[ωB97X-D3(BJ)] gaseous Pt(NH2)(acac)⁻, doublet, anion of: (acetylacetonato)(amido)platinum: internuclear separation R(Pt–N) = 1.966 Å, shortest centre–ligand Pt–O bond distance = 2.122 Å, longest centre–ligand distance r_max(Pt–O) = 2.372 Å, smallest N–Pt–O bond angle = 115 °, maximum N–Pt–O valence angle = 164 °, angle between two Pt–O bonds = 81 °